With r²SCAN, we obtain for PbCd2STe2 in P3m1 a lattice parameter a of 4.684 Å and a unit-cell parameter c of 11.22 Å.

Calculations on N substituting for B in AlB2-type NbB2 in P6/mmm (1 in 16) with r²SCAN yield a lattice parameter a of 3.084 Å, a unit-cell parameter c of 3.380 Å, an avg. dopant–NN distance (3 neighbors) of 1.736 Å and a relative change in mean atomic volume of 0.534 %.

Calculations on Ag substituting for Mn (AgMn) in φ-Mn₃Al₁₀ (1 in 6) with GGA-PBEsol yield a lattice parameter a of 7.541 Å, a unit-cell parameter c of 7.757 Å, an avg. dopant–NN distance (12 neighbors) of 2.694 Å and a relative change in mean atomic volume of 2.841 %.

With r²SCAN, we obtain for Sr substituting for Sc (SrSc) in Sc₂IrO₆ in P4₂/mnm (1 in 8) a lattice parameter a of 4.771 Å, a unit-cell parameter c of 9.537 Å, an avg. dopant–NN distance (6 neighbors) of 2.343 Å and a relative change in mean atomic volume of 3.457 %.

Calculations on C substituting for N (CN) (next to 2 Mg and 2 Ta) in MgTa₂N₄ in Cmcm (1 in 24) with r²SCAN yield a lattice parameter a of 3.012 Å, a cell length b of 9.916 Å, a unit-cell parameter c of 10.49 Å, an avg. dopant–NN distance (4 neighbors) of 2.151 Å and a relative change in mean atomic volume of 0.778 %.

Calculations on Ge substituting for Ga (GeGa) in Ta₁₀Ga₆C in P-31m (1 in 12) with r²SCAN yield a lattice parameter a of 7.686 Å, a unit-cell parameter c of 5.246 Å, an avg. dopant–NN distance (12 neighbors) of 2.848 Å and a relative change in mean atomic volume of -0.091 %.

Calculations on AgIn3Sn2S8 in R3m with r²SCAN yield a lattice parameter a of 7.978 Å and a unit-cell parameter c of 18.17 Å.

Calculations on Zr substituting for Hf (ZrHf) in Heusler HfNi₂Al in Fm-3m (1 in 8) with r²SCAN yield a lattice parameter a of 6.047 Å, an avg. dopant–NN distance (8 neighbors) of 2.635 Å and a relative change in mean atomic volume of 0.262 %.

With GGA-PBEsol, we obtain for a slab cut parallel to the (0001) plane of MoRu₂ (about 13 Å thick) a lattice parameter a of 2.727 Å, an average distance from each atom to its closest neighbor of 2.591 Å and a vertical height h between the lowest and highest atoms of 10.71 Å.

Calculations on C substituting for Ge (site 7 of 11) in Sn2Ge11Si3 in Pm (1 in 22) with r²SCAN yield a lattice parameter a of 6.982 Å, a cell length b of 4.000 Å, a unit-cell parameter c of 13.28 Å, an avg. dopant–NN distance (4 neighbors) of 2.140 Å and a relative change in mean atomic volume of -3.701 %.

Calculations on N substituting for O (N_O) (site 1 of 4) in HfVO₄ in C2/m (1 in 24) with r²SCAN yield a lattice parameter a of 12.73 Å, a cell length b of 3.835 Å, a unit-cell parameter c of 6.673 Å, an avg. dopant–NN distance (3 neighbors) of 2.006 Å and a relative change in mean atomic volume of -0.172 %.

With r²SCAN, we obtain for Si substituting for P in monazite-type BiPO4 in P21/c (12.5% Si) a lattice parameter a of 6.510 Å, a cell length b of 7.002 Å, a unit-cell parameter c of 8.143 Å, an avg. dopant–NN distance (4 neighbors) of 1.633 Å and a relative change in mean atomic volume of 0.468 %.

With r²SCAN, we obtain for Zr₃TaWC₅ in Cm a lattice parameter a of 5.620 Å, a cell length b of 3.245 Å and a unit-cell parameter c of 13.32 Å.

Calculations on InYAl₂N₄ in P3m1 (under +3% of biaxial strain in the (0001) plane (on the ordered crystal's own axes)) with GGA-PBEsol yield a lattice parameter a of 3.472 Å and a unit-cell parameter c of 10.60 Å.

With GGA-PBEsol, we obtain for Cu substituting for Al (CuAl) (next to 8 Al and 4 Mn) in Mn₅Al₈ in R3m (1 in 16) (remark: doubtful) a lattice parameter a of 12.42 Å, a unit-cell parameter c of 7.619 Å, an avg. dopant–NN distance (12 neighbors) of 2.604 Å and a relative change in mean atomic volume of -0.756 %.

Calculations on La4HfAs5 in I4 with r²SCAN yield a lattice parameter a of 9.496 Å, a unit-cell parameter c of 6.093 Å, a theoretical density of 6.702 g/cm^3, an average distance from each atom to its closest neighbor of 2.868 Å and a separation of the closest pair of atoms of 2.748 Å.